diamond cubic Si (Fd-3m), Au on Si's site next to Bi on Si's site, in its lowest form at each charge; DD-r²SCAN; relaxation volume for q = -1, EF at the VBM: 18.8 Å^3; ΔV_rel (q = -1, EF = EC): 21.5 Å^3; lowest (most negative or least positive) strain derivative of the formation energy among defect orientations, (001) biaxial tension, charge state -1, Fermi level at the valence band maximum: -185 meV/%; max. slope of formation energy vs. (001) biaxial tensile strain across orientational variants of the defect, q = -1, EF = VBM: -128 meV/%; strain sensitivity of the defect formation energy under [110] uniaxial tensile stress, signed minimum over orientations (q = -1, Fermi level at VBM): -115 meV/%; max. dE_f/dε over orientations (uniaxial stress ∥ [110], tensile ε > 0, q = -1, EF = E_VBM): -36 meV/%
monoclinic hafnium oxide, S_O–In_Hf pair, ground-state structure at each charge state q; HSE06 (remark: not checked against measurements); relaxation volume for q = +3, EF at the VBM: 15.0 Å^3; ΔV_rel (q = +3, EF = EC): 15.2 Å^3; ∂E^f/∂ε_biax, (001) plane, tensile ε > 0, q = +3, EF = VBM: -131 meV/%; strain derivative of the defect formation energy under uniaxial tension along [100], charge state +3, Fermi level at the VBM: 31 meV/%
magnesium oxide (MgO), Ti_Mg–N_O pair, ground-state structure at each charge state q; HSE06 (remark: not checked against measurements); relaxation volume in charge state 0: 3.9 Å^3
4H-silicon carbide (P6_3mc, #186), Cl_C–Be_Si pair, ground-state structure at each charge state q; DD-r²SCAN (remark: not checked against measurements); relaxation volume for q = +1, EF at the VBM: 6.9 Å^3; ΔV_rel (q = +1, EF = EC): 7.3 Å^3; ∂E^f/∂ε_biax, (001) plane, tensile ε > 0, q = +1, EF = VBM: -221 meV/%; strain sensitivity of the defect formation energy under [100] uniaxial tensile stress, signed minimum over orientations (q = +1, Fermi level at VBM): -93 meV/%; max. dE_f/dε over orientations (uniaxial stress ∥ [100], tensile ε > 0, q = +1, EF = E_VBM): -86 meV/%
wurtzite AlN (P63mc), Ga on Al's site next to S on N's site, in its lowest form at each charge; DD-r²SCAN (remark: not checked against measurements); relaxation volume in charge state 0: 16.2 Å^3; slope of the defect formation energy versus biaxial strain in the (001) plane (tensile positive) for charge state 0: -280 meV/%; strain derivative of the defect formation energy for uniaxial stress along [100] (tensile strain positive), charge state 0, minimum over defect orientations: -104 meV/%; strain derivative of the defect formation energy for uniaxial stress along [100] (tensile strain positive), charge state 0, maximum over defect orientations: -98 meV/%
gallium nitride (GaN), Mn_Ga–Ge_Ga pair, ground-state structure at each charge state q; r2SCAN (remark: not checked against measurements); relaxation volume in charge state 0: 2.7 Å^3; slope of the defect formation energy versus biaxial strain in the (001) plane (tensile positive) for charge state 0: -56 meV/%; strain derivative of the defect formation energy for uniaxial stress along [100] (tensile strain positive), charge state 0, minimum over defect orientations: -27 meV/%; strain derivative of the defect formation energy for uniaxial stress along [100] (tensile strain positive), charge state 0, maximum over defect orientations: -15 meV/%
monoclinic ZrO2 (P21/c), Cl on O's site next to Y on Zr's site, in its lowest form at each charge; r2SCAN (remark: not checked against measurements); relaxation volume for q = -1, EF at the VBM: 10.9 Å^3; ΔV_rel (q = -1, EF = EC): 10.8 Å^3
alpha-Al2O3 (R-3c), C on O's site next to Mg on Al's site, in its lowest form at each charge; HSE06 (remark: not checked against measurements); relaxation volume for q = -1, EF at the VBM: 10.1 Å^3; ΔV_rel (q = -1, EF = EC): 1.9 Å^3
rutile GeO2 (P42/mnm), W on Ge's site next to a vacancy of Ge, in the lowest form on its migration path; PBEsol (remark: not checked against measurements); relaxation volume for q = -2, EF at the VBM: 11.0 Å^3; ΔV_rel (q = -2, EF = EC): -5.5 Å^3